Compound; Symmetry; Theory; DD-r²SCANH direct–fundamental gap difference E_g,dir − E_g [eV]
NaCuO; I4/mmm; DD-r2SCANH with spin-orbit coupling; 0.18